Relaxed structures from a DFT study of interstitial O near the interface of amorphous Al2O3 on β-Ga2O3(-201)

They can include metastable forms and reference structures, such as a clean host or a free molecule. Learned potentials proposed many of the starting structures, and made any amorphous part.

A periodic cell (Al48Ga60O163, charge +1, net moment 1 μB), relaxed in r2SCAN:
271
Lattice="10.5862 0 0 0.3246 10.5813 0 0 0 25.3893" pbc="T T T"
Al 0.471 9.915 0.003
Ga 5.982 8.66 0.111
Ga 3.696 6.636 0.199
Ga 9.893 2.233 0.326
Ga 7.836 0.122 0.397
Ga 1.709 4.209 0.436
O 3.394 4.836 0.814
O 5.463 6.919 0.774
O 7.622 9.052 1.019
O 0.999 2.646 1.076
O 6.222 4.002 1.143
O 0.416 5.489 1.056
O 8.413 6.117 1.134
O 4.78 9.93 1.085
O 9.605 0.443 1.161
O 6.668 1.415 1.248
O 3.894 1.892 1.223
O 2.627 7.667 1.265
O 10.514 8.46 1.275
O 1.864 10.402 1.285
O 8.831 3.368 1.385
Ga 6.476 5.853 1.995
Ga 4.358 3.741 2.077
Ga 8.722 7.982 2.139
Ga 3.232 9.249 2.138
Ga 2.104 1.573 2.201
Ga 1.063 7.157 2.225
Ga 5.086 0.772 2.399
Ga 9.41 4.925 2.449
Ga 7.289 2.879 2.462
Ga 10.878 10.074 2.594
O 4.963 5.284 3.125
O 7.155 7.32 3.13
O 2.785 3.18 3.159
O 9.922 6.686 3.238
O 3.329 0.352 3.264
O 5.522 2.506 3.311
O 7.692 4.625 3.323
O 2.094 6.006 3.416
O 4.304 8.16 3.395
O 1.514 8.801 3.389
O 9.304 9.389 3.422
O 0.669 1.033 3.471
O 10.55 3.909 3.544
O 6.482 10.218 3.464
O 8.365 1.735 3.553
Ga 3.803 6.472 3.943
Ga 6.013 8.496 3.95
Ga 7.838 0.057 4.063
Ga 10.051 2.236 4.084
Ga 1.684 4.335 4.058
Ga 3.184 0.5 5.113
Ga 9.774 6.866 5.107
Ga 5.393 2.63 5.173
Ga 7.58 4.774 5.165
Ga 1.397 8.934 5.228
O 4.907 0.912 5.615
O 7.121 3.065 5.648
O 9.287 5.189 5.705
O 0.865 7.261 5.729
O 3.084 9.41 5.733
O 5.882 8.649 5.844
O 7.74 0.199 5.897
O 9.937 2.372 5.94
O 4.248 3.817 5.944
O 1.513 4.475 5.927
O 6.426 5.934 5.944
O 3.678 6.587 5.859
O 2.091 1.698 5.963
O 8.625 8.019 5.953
O 10.827 10.149 5.989
Ga 8.24 2.021 6.82
Ga 6.254 10.333 6.766
Ga 4.863 5.372 6.931
Ga 1.912 6.22 6.947
Ga 4.089 8.324 6.939
Ga 0.547 1.112 6.988
Ga 2.69 3.241 6.964
Ga 10.315 4.147 6.976
Ga 7.078 7.443 6.964
Ga 9.25 9.568 6.965
O 6.473 1.507 7.544
O 4.752 9.885 7.928
O 9.287 0.786 7.972
O 0.927 2.892 7.985
O 8.736 3.535 7.96
O 3.123 5.007 7.991
O 0.365 5.652 8.004
O 5.288 7.117 7.966
O 2.532 7.764 7.958
O 7.455 9.251 7.958
O 1.576 0.05 8.219
O 3.735 2.175 8.206
O 5.912 4.311 8.209
O 8.101 6.39 8.218
O 10.277 8.517 8.216
Ga 3.283 0.474 8.77
Ga 7.612 4.718 8.814
Ga 9.789 6.842 8.794
Ga 1.388 8.954 8.773
O 6.552 1.449 8.94
Ga 5.219 2.839 8.99
Ga 9.159 0.946 9.844
Ga 5.163 7.254 9.844
Ga 7.322 9.397 9.835
Ga 0.79 3.056 9.854
Ga 2.955 5.18 9.866
O 0.288 1.368 10.379
O 2.499 3.479 10.405
O 4.663 5.582 10.434
O 6.855 7.704 10.395
O 9.019 9.833 10.39
O 3.126 0.649 10.627
O 10.209 4.254 10.623
O 3.993 8.45 10.607
O 1.245 9.105 10.628
O 8.057 2.126 10.743
O 7.464 4.894 10.677
O 1.804 6.365 10.652
O 9.656 7.004 10.655
O 6.183 10.555 10.72
O 5.237 2.843 10.814
Ga 1.335 0.298 11.605
Ga 6.465 1.554 11.744
Ga 3.501 2.45 11.747
Ga 8.665 3.698 11.703
Ga 0.243 5.785 11.685
Ga 7.875 6.652 11.688
Ga 2.438 7.892 11.661
Ga 10.064 8.761 11.65
Ga 4.606 9.988 11.661
Ga 5.665 4.563 11.789
O 1.95 1.821 12.642
O 8.511 8.191 12.649
O 10.693 10.306 12.614
O 4.087 4.002 12.745
O 6.314 6.104 12.707
O 2.861 9.631 12.668
O 4.707 1.191 12.762
O 6.915 3.327 12.788
O 9.102 5.431 12.775
O 0.67 7.552 12.777
O 7.511 0.459 12.887
O 9.707 2.607 12.866
O 1.279 4.701 12.855
O 3.444 6.875 12.949
O 5.66 8.923 12.86
Ga 9.218 0.918 13.358
Ga 0.81 3.027 13.416
Ga 7.353 9.354 13.424
Ga 2.923 5.202 13.497
Ga 5.139 7.287 13.488
Al 2.78 9.751 14.441
Al 4.66 1.22 14.56
Al 6.879 3.398 14.583
Al 9.128 5.508 14.605
Al 0.551 7.654 14.594
O 6.288 1.773 15.028
O 4.436 10.161 14.963
O 8.543 3.89 15.098
O 10.766 5.987 15.116
O 1.286 0.265 15.153
O 9.085 0.994 15.198
O 0.74 2.942 15.242
O 5.655 4.553 15.236
O 2.155 8.249 15.154
O 2.866 5.08 15.299
O 8.002 6.693 15.32
O 5.315 7.381 15.329
O 7.257 9.494 15.266
O 3.515 2.326 15.372
O 9.98 8.768 15.394
Al 1.853 1.733 16.026
Al 6.426 6.094 15.952
Al 7.311 0.678 16.113
Al 4.056 3.914 16.111
Al 9.636 2.744 16.227
Al 5.556 9.057 16.174
Al 10.502 10.364 16.172
Al 8.457 8.295 16.423
Al 1.349 5.158 16.457
Al 2.342 8.31 16.957
O 5.649 0.127 17.078
O 0.108 1.382 17.137
O 7.971 2.257 17.079
O 10.468 4.188 17.199
O 8.721 10.2 17.241
O 1.508 6.785 17.346
O 6.742 8.066 17.337
O 3.945 9.048 17.268
O 2.64 4.162 17.443
O 6.938 5.244 17.405
O 1.035 9.454 17.457
O 2.607 1.037 17.554
O 5.096 3.506 17.681
O 9.314 7.195 17.703
Al 4.091 0.139 17.923
Al 6.975 3.405 18.105
Al 1.085 0.426 18.283
Al 8.223 5.936 18.367
Al 3.806 4.103 18.732
Al 0.335 7.416 18.676
Al 7.77 0.513 18.801
Al 10.213 4.098 18.93
O 8.462 4.246 19.004
Al 6.618 8.253 19.112
O 6.632 1.897 19.182
O 10.695 5.75 19.558
O 2.084 7.899 19.631
O 4.365 0.434 19.67
O 4.164 5.553 19.662
O 7.486 6.798 19.721
O 4.916 8.326 19.712
O 7.536 9.618 19.709
O 9.137 0.672 19.887
O 0.461 2.864 19.865
O 10.282 8.598 19.915
O 1.148 0.165 19.954
O 3.486 2.926 20.009
Al 3.596 7.166 20.115
Al 5.208 2.054 20.281
Al 1.939 3.06 20.822
Al 4.417 9.7 20.795
Al 10.543 1.268 20.914
Al 1.233 9.098 20.863
Al 9.028 9.587 20.889
O 5.815 3.708 20.961
Al 5.027 5.287 21.332
Al 0.328 5.809 21.305
Al 7.985 6.475 21.39
O 1.665 4.65 21.67
O 9.244 5.225 21.834
O 4.083 6.85 21.8
O 2.915 9.419 21.763
O 8.647 8.015 21.922
O 10.595 10.226 21.916
O 5.395 1.462 21.975
O 1.571 1.809 21.953
O 0.896 7.327 21.985
O 6.406 6.223 22.069
O 5.545 9.302 22.085
O 9.492 2.19 22.216
O 8.142 10.546 22.302
Al 6.159 0.057 22.741
Al 5.614 3.124 22.758
O 4.297 4.395 22.763
Al 5.486 7.623 22.82
Al 8.896 3.72 22.884
Al 9.26 0.631 23.211
Al 2.657 4.742 23.167
O 7.203 3.688 23.483
Al 3.118 9.392 23.552
Al 1.752 1.699 23.675
Al 0.99 7.355 23.723
Al 8.634 8.256 23.677
O 6.924 7.937 23.984
O 3.07 0.512 24.093
O 2.076 3.385 24.146
O 2.202 6.117 24.204
O 9.88 7.012 24.224
O 4.278 8.138 24.186
O 1.536 8.936 24.243
O 0.245 1.008 24.344
O 5.285 2.401 24.402
O 9.774 4.113 24.39
O 9.417 9.704 24.385
O 6.22 10.48 24.497
O 8.271 1.648 24.659
Al 4.506 0.953 25.133
Al 6.835 2.862 25.134
Al 9.605 5.625 25.275

A periodic cell (Al48Ga60O163), relaxed in r2SCAN:
271
Lattice="10.5862 0 0 0.3246 10.5813 0 0 0 25.3893" pbc="T T T"
Al 0.469 9.934 0.015
Ga 5.978 8.676 0.115
Ga 3.687 6.653 0.204
Ga 9.889 2.253 0.329
Ga 7.839 0.14 0.413
Ga 1.701 4.23 0.434
O 3.388 4.852 0.816
O 5.457 6.934 0.775
O 7.611 9.075 1.032
O 0.995 2.666 1.079
O 0.405 5.51 1.053
O 8.396 6.126 1.135
O 4.777 9.948 1.102
O 9.604 0.467 1.168
O 3.893 1.906 1.237
O 6.211 4.007 1.154
O 6.661 1.424 1.265
O 2.619 7.69 1.271
O 10.496 8.494 1.294
O 1.865 10.427 1.301
O 8.821 3.37 1.401
Ga 6.472 5.87 1.999
Ga 4.353 3.755 2.081
Ga 2.098 1.595 2.218
Ga 1.048 7.186 2.227
Ga 8.704 8.023 2.169
Ga 3.224 9.272 2.156
Ga 5.087 0.785 2.419
Ga 9.396 4.943 2.447
Ga 7.282 2.885 2.481
Ga 10.853 10.109 2.614
O 4.953 5.302 3.119
O 7.139 7.347 3.133
O 2.778 3.206 3.157
O 9.909 6.717 3.227
O 3.34 0.381 3.299
O 5.521 2.512 3.344
O 7.681 4.642 3.323
O 2.082 6.026 3.405
O 4.301 8.179 3.396
O 1.496 8.829 3.392
O 0.655 1.065 3.474
O 10.538 3.928 3.541
O 9.271 9.447 3.45
O 6.472 10.249 3.522
O 8.346 1.748 3.596
Ga 3.792 6.491 3.93
Ga 6.005 8.517 3.984
Ga 10.036 2.259 4.106
Ga 1.671 4.357 4.051
Ga 7.81 0.091 4.179
Ga 9.771 6.901 5.098
Ga 3.221 0.516 5.157
Ga 5.417 2.639 5.212
Ga 7.585 4.8 5.167
Ga 1.376 8.967 5.233
O 7.129 3.106 5.691
O 9.295 5.22 5.684
O 0.865 7.281 5.715
O 3.07 9.423 5.724
O 4.919 0.955 5.759
O 3.66 6.597 5.842
O 1.51 4.491 5.917
O 6.417 5.974 5.9
O 8.615 8.066 5.898
O 5.862 8.676 5.863
O 7.662 0.288 6.032
O 2.086 1.713 5.953
O 9.931 2.395 5.957
O 4.256 3.834 5.953
O 10.789 10.175 5.978
Ga 8.243 2.083 6.906
Ga 4.858 5.413 6.915
Ga 1.9 6.233 6.946
Ga 4.059 8.309 6.928
Ga 6.218 10.317 6.906
Ga 0.541 1.127 6.99
Ga 2.688 3.252 6.963
Ga 10.333 4.183 6.965
Ga 7.085 7.442 6.952
Ga 9.228 9.577 6.996
O 9.311 0.791 7.988
O 0.937 2.9 7.978
O 8.809 3.619 7.97
O 3.105 5.011 7.983
O 0.376 5.674 8.001
O 5.263 7.117 7.952
O 2.51 7.758 7.953
O 7.492 9.072 7.96
O 4.658 9.79 7.962
O 6.714 2.058 8.06
O 1.575 0.067 8.215
O 3.735 2.184 8.191
O 5.882 4.479 8.238
O 8.128 6.388 8.184
O 10.291 8.524 8.203
O 6.31 0.739 8.471
Ga 3.297 0.482 8.768
Ga 7.62 4.742 8.802
Ga 9.793 6.856 8.79
Ga 1.397 8.969 8.771
Ga 5.259 2.888 8.867
Ga 0.781 3.035 9.843
Ga 5.155 7.229 9.827
Ga 7.318 9.372 9.816
Ga 9.168 0.908 9.851
Ga 2.945 5.158 9.857
O 0.29 1.348 10.385
O 2.489 3.457 10.394
O 4.64 5.569 10.448
O 6.846 7.667 10.395
O 9.02 9.797 10.382
O 3.128 0.625 10.624
O 10.198 4.225 10.621
O 3.982 8.407 10.62
O 1.245 9.088 10.626
O 8.019 2.087 10.662
O 5.266 2.777 10.697
O 7.46 4.873 10.667
O 1.79 6.336 10.655
O 9.652 6.986 10.651
O 6.191 10.463 10.779
Ga 1.334 0.271 11.607
Ga 6.461 1.492 11.665
Ga 3.51 2.398 11.69
Ga 8.645 3.643 11.662
Ga 5.673 4.522 11.742
Ga 0.227 5.755 11.682
Ga 7.861 6.629 11.691
Ga 2.43 7.857 11.662
Ga 10.055 8.734 11.65
Ga 4.606 9.938 11.663
O 1.953 1.796 12.63
O 8.499 8.17 12.649
O 10.685 10.281 12.612
O 4.705 1.179 12.739
O 6.909 3.292 12.747
O 4.097 3.95 12.69
O 6.306 6.058 12.708
O 2.855 9.603 12.668
O 9.693 2.575 12.839
O 1.271 4.669 12.846
O 9.098 5.411 12.765
O 0.664 7.533 12.776
O 7.503 0.446 12.879
O 5.635 8.879 12.891
O 3.431 6.833 12.956
Ga 9.207 0.892 13.355
Ga 0.799 2.993 13.393
Ga 7.332 9.34 13.406
Ga 2.93 5.143 13.466
Ga 5.129 7.236 13.493
Al 2.777 9.732 14.439
Al 4.653 1.209 14.535
Al 6.871 3.374 14.543
Al 9.122 5.489 14.591
Al 0.549 7.638 14.592
O 6.28 1.758 15.017
O 4.428 10.153 14.957
O 1.278 0.245 15.143
O 8.53 3.869 15.079
O 10.76 5.969 15.109
O 9.078 0.981 15.193
O 0.726 2.914 15.222
O 5.652 4.527 15.214
O 2.152 8.232 15.156
O 2.86 5.045 15.274
O 7.996 6.67 15.313
O 5.307 7.352 15.337
O 7.249 9.478 15.256
O 3.507 2.309 15.363
O 9.974 8.751 15.391
Al 6.422 6.062 15.934
Al 1.841 1.711 16.014
Al 7.296 0.662 16.112
Al 4.048 3.894 16.102
Al 9.629 2.724 16.213
Al 5.55 9.043 16.167
Al 10.487 10.348 16.174
Al 1.344 5.151 16.446
Al 8.447 8.286 16.417
Al 2.333 8.302 16.961
O 5.638 0.117 17.067
O 0.102 1.37 17.127
O 7.968 2.243 17.077
O 10.466 4.171 17.185
O 8.717 10.191 17.232
O 1.494 6.776 17.342
O 6.741 8.067 17.337
O 3.939 9.038 17.265
O 2.636 4.168 17.438
O 6.925 5.233 17.4
O 2.597 1.026 17.547
O 1.028 9.447 17.451
O 5.084 3.504 17.666
O 9.302 7.183 17.698
Al 4.084 0.132 17.918
Al 6.966 3.393 18.094
Al 1.07 0.416 18.285
Al 8.207 5.931 18.362
Al 3.804 4.106 18.725
Al 0.318 7.415 18.68
Al 7.789 0.535 18.809
Al 10.211 4.093 18.918
O 8.459 4.243 18.992
Al 6.625 8.263 19.109
O 6.617 1.904 19.172
O 10.699 5.737 19.551
O 2.102 7.896 19.621
O 4.36 0.434 19.667
O 4.174 5.552 19.66
O 7.479 6.797 19.719
O 4.923 8.33 19.713
O 7.541 9.627 19.701
O 9.141 0.679 19.882
O 0.461 2.863 19.858
O 10.296 8.575 19.917
O 1.165 0.161 19.955
O 3.485 2.93 20.005
Al 3.607 7.166 20.111
Al 5.208 2.054 20.279
Al 1.936 3.058 20.818
Al 1.229 9.091 20.845
Al 4.41 9.702 20.794
Al 10.526 1.264 20.895
Al 9.052 9.597 20.856
O 5.815 3.709 20.97
Al 5.032 5.289 21.336
Al 0.328 5.814 21.297
Al 7.987 6.486 21.39
O 1.665 4.651 21.667
O 9.243 5.231 21.836
O 4.088 6.851 21.799
O 2.913 9.417 21.767
O 8.644 8.024 21.918
O 10.597 10.23 21.916
O 5.393 1.465 21.978
O 1.573 1.812 21.953
O 0.907 7.317 21.993
O 6.41 6.229 22.075
O 5.54 9.308 22.085
O 9.494 2.199 22.23
O 8.142 10.54 22.314
Al 6.159 0.059 22.743
Al 5.61 3.126 22.761
O 4.294 4.402 22.768
Al 5.485 7.631 22.822
Al 8.893 3.726 22.887
Al 9.261 0.636 23.206
Al 2.652 4.752 23.164
O 7.198 3.696 23.489
Al 3.109 9.402 23.554
Al 1.745 1.71 23.674
Al 0.985 7.364 23.725
Al 8.629 8.285 23.665
O 6.922 7.954 23.988
O 3.062 0.522 24.102
O 2.068 3.397 24.146
O 2.197 6.124 24.21
O 9.872 7.034 24.227
O 4.271 8.148 24.187
O 1.531 8.945 24.255
O 0.243 1.02 24.352
O 5.279 2.409 24.41
O 9.761 4.129 24.4
O 9.416 9.72 24.398
O 6.205 10.488 24.501
O 8.262 1.661 24.672
Al 4.498 0.962 25.144
Al 6.829 2.873 25.143
Al 9.591 5.648 25.275

A periodic cell (Al48Ga60O163, charge -1, net moment 1 μB), relaxed in r2SCAN:
271
Lattice="10.5862 0 0 0.3246 10.5813 0 0 0 25.3893" pbc="T T T"
Al 0.467 9.92 0.011
Ga 5.974 8.655 0.126
Ga 3.695 6.628 0.214
Ga 9.876 2.241 0.341
Ga 7.833 0.131 0.41
Ga 1.695 4.212 0.435
O 3.388 4.826 0.805
O 5.461 6.912 0.784
O 0.426 5.506 1.043
O 7.618 9.055 1.017
O 0.992 2.639 1.056
O 4.774 9.921 1.092
O 9.6 0.45 1.162
O 6.655 1.417 1.248
O 3.876 1.878 1.214
O 6.199 4.005 1.168
O 8.394 6.109 1.16
O 2.623 7.67 1.261
O 10.506 8.484 1.274
O 1.865 10.401 1.28
O 8.783 3.379 1.37
Ga 4.347 3.733 2.075
Ga 6.454 5.854 2.052
Ga 2.093 1.564 2.196
Ga 1.052 7.155 2.209
Ga 8.7 7.996 2.158
Ga 3.221 9.244 2.162
Ga 5.075 0.756 2.405
Ga 7.267 2.884 2.504
Ga 9.348 4.931 2.511
Ga 10.856 10.071 2.604
O 2.773 3.176 3.14
O 4.93 5.281 3.129
O 7.132 7.34 3.145
O 9.919 6.723 3.198
O 3.325 0.348 3.278
O 5.481 2.488 3.298
O 7.666 4.599 3.395
O 2.086 6.005 3.403
O 4.302 8.152 3.406
O 1.513 8.802 3.379
O 9.276 9.403 3.44
O 0.665 1.025 3.454
O 8.364 1.701 3.519
O 10.56 3.866 3.466
O 6.47 10.216 3.485
Ga 1.667 4.331 4.033
Ga 3.788 6.469 3.971
Ga 5.997 8.503 4.024
Ga 7.809 0.066 4.136
Ga 10.037 2.215 4.087
Ga 3.187 0.495 5.14
Ga 9.774 6.943 5.069
Ga 5.337 2.613 5.16
Ga 1.408 8.938 5.227
Ga 7.655 4.67 5.336
O 9.402 5.222 5.49
O 7.062 2.945 5.597
O 4.888 0.913 5.679
O 0.882 7.264 5.703
O 3.092 9.4 5.729
O 9.932 2.337 5.912
O 1.532 4.469 5.897
O 3.69 6.578 5.872
O 5.873 8.661 5.901
O 10.807 10.129 5.949
O 7.685 0.208 5.964
O 2.083 1.698 5.968
O 4.232 3.818 5.951
O 6.464 5.895 5.982
O 8.614 8.028 5.964
Ga 10.359 4.169 6.831
Ga 4.112 8.324 6.945
Ga 6.251 10.436 6.943
Ga 0.496 1.117 6.953
Ga 8.092 2.007 6.965
Ga 2.692 3.233 6.991
Ga 4.892 5.339 6.973
Ga 1.917 6.235 6.953
Ga 7.079 7.428 7.006
Ga 9.239 9.575 6.985
O 8.573 3.858 7.362
O 9.319 0.746 7.928
O 6.518 1.392 7.948
O 0.877 2.919 7.967
O 3.108 5.012 7.987
O 0.352 5.654 7.96
O 5.28 7.098 7.986
O 2.528 7.778 7.952
O 7.451 9.195 7.989
O 4.709 9.87 7.974
O 1.54 0.058 8.199
O 3.732 2.178 8.224
O 5.908 4.282 8.245
O 10.273 8.495 8.206
O 8.077 6.365 8.291
Ga 3.236 0.492 8.758
Ga 5.435 2.603 8.808
Ga 7.647 4.611 8.848
Ga 9.777 6.82 8.793
Ga 1.37 8.961 8.764
O 8.396 2.842 9.255
Ga 9.123 1.053 9.8
Ga 0.739 3.084 9.835
Ga 2.975 5.156 9.861
Ga 5.173 7.244 9.854
Ga 7.339 9.386 9.854
O 0.274 1.392 10.378
O 2.463 3.475 10.388
O 6.845 7.711 10.442
O 9.027 9.878 10.359
O 4.663 5.584 10.451
O 3.103 0.642 10.622
O 3.987 8.434 10.611
O 1.238 9.113 10.624
O 6.164 10.572 10.643
O 5.313 2.751 10.678
O 10.218 4.284 10.685
O 7.46 4.908 10.743
O 1.819 6.354 10.655
O 9.664 7.018 10.662
O 8.131 1.905 11.162
Ga 1.303 0.316 11.603
Ga 3.504 2.425 11.645
Ga 10.045 8.79 11.619
Ga 4.608 9.971 11.622
Ga 8.663 3.689 11.74
Ga 5.7 4.538 11.739
Ga 0.252 5.803 11.708
Ga 7.87 6.637 11.708
Ga 2.428 7.89 11.657
Ga 6.401 1.496 11.775
O 1.964 1.825 12.633
O 8.512 8.191 12.648
O 10.651 10.334 12.609
O 4.683 1.185 12.747
O 4.099 3.966 12.662
O 6.298 6.097 12.733
O 2.844 9.629 12.66
O 6.866 3.349 12.826
O 9.102 5.449 12.81
O 0.666 7.564 12.775
O 1.292 4.712 12.878
O 5.635 8.919 12.864
O 7.401 0.425 13.02
O 9.714 2.674 12.974
O 3.428 6.867 12.96
Ga 9.134 0.965 13.282
Ga 0.844 3.029 13.429
Ga 2.96 5.168 13.466
Ga 5.122 7.278 13.487
Ga 7.333 9.296 13.459
Al 2.77 9.751 14.428
Al 4.644 1.224 14.549
Al 6.844 3.416 14.598
Al 9.11 5.508 14.623
Al 0.54 7.652 14.584
O 4.42 10.167 14.966
O 1.278 0.267 15.146
O 6.253 1.794 15.068
O 8.505 3.901 15.141
O 10.751 5.989 15.128
O 9.066 1.005 15.176
O 2.141 8.252 15.151
O 0.757 2.959 15.265
O 5.624 4.57 15.256
O 2.863 5.064 15.279
O 7.985 6.696 15.338
O 5.292 7.387 15.336
O 7.235 9.463 15.298
O 3.503 2.325 15.378
O 9.966 8.762 15.389
Al 1.843 1.727 16.031
Al 6.405 6.109 15.97
Al 7.305 0.673 16.105
Al 4.041 3.915 16.116
Al 10.487 10.37 16.14
Al 9.622 2.732 16.215
Al 5.537 9.056 16.185
Al 1.335 5.151 16.441
Al 8.445 8.302 16.433
Al 2.32 8.311 16.952
O 5.628 0.115 17.089
O 0.093 1.377 17.126
O 7.968 2.236 17.107
O 10.454 4.185 17.201
O 8.711 10.194 17.231
O 1.494 6.782 17.347
O 3.924 9.046 17.277
O 2.634 4.179 17.447
O 6.917 5.241 17.419
O 6.72 8.046 17.353
O 1.018 9.454 17.444
O 2.586 1.034 17.563
O 5.081 3.504 17.685
O 9.298 7.191 17.71
Al 4.072 0.137 17.932
Al 6.96 3.397 18.111
Al 1.051 0.415 18.284
Al 8.204 5.936 18.373
Al 3.799 4.107 18.735
Al 0.318 7.415 18.686
Al 7.787 0.545 18.801
Al 10.204 4.096 18.928
O 8.451 4.248 19.01
Al 6.618 8.263 19.12
O 6.611 1.906 19.188
O 10.695 5.739 19.561
O 2.092 7.891 19.636
O 4.351 0.437 19.681
O 4.171 5.553 19.669
O 7.477 6.801 19.732
O 4.915 8.331 19.719
O 7.538 9.63 19.699
O 9.141 0.681 19.876
O 0.457 2.863 19.862
O 10.29 8.575 19.923
O 1.161 0.157 19.954
O 3.481 2.933 20.016
Al 3.601 7.166 20.119
Al 5.203 2.056 20.291
Al 1.93 3.054 20.825
Al 4.404 9.702 20.803
Al 10.521 1.261 20.897
Al 1.221 9.09 20.853
Al 9.046 9.6 20.858
O 5.814 3.709 20.98
Al 5.029 5.287 21.345
Al 0.324 5.81 21.306
Al 7.986 6.484 21.4
O 1.663 4.647 21.671
O 9.24 5.226 21.841
O 4.087 6.85 21.804
O 2.909 9.411 21.772
O 8.639 8.023 21.929
O 10.593 10.228 21.913
O 5.389 1.466 21.987
O 1.569 1.805 21.954
O 0.896 7.311 22.005
O 6.407 6.225 22.08
O 5.543 9.304 22.085
O 9.493 2.198 22.228
O 8.14 10.55 22.301
Al 6.16 0.058 22.743
Al 5.616 3.127 22.776
O 4.296 4.4 22.776
Al 5.484 7.629 22.828
Al 8.895 3.721 22.897
Al 9.257 0.632 23.209
Al 2.651 4.742 23.17
O 7.202 3.696 23.503
Al 3.106 9.387 23.56
Al 1.741 1.696 23.677
Al 0.977 7.346 23.739
Al 8.628 8.262 23.681
O 6.918 7.941 23.993
O 3.064 0.511 24.092
O 2.069 3.384 24.142
O 2.202 6.116 24.206
O 9.863 7.01 24.242
O 4.273 8.137 24.188
O 1.526 8.931 24.249
O 0.239 1.002 24.343
O 5.288 2.406 24.416
O 9.773 4.12 24.4
O 9.412 9.707 24.387
O 6.208 10.479 24.495
O 8.266 1.648 24.663
Al 4.502 0.953 25.135
Al 6.838 2.867 25.169
Al 9.592 5.622 25.305
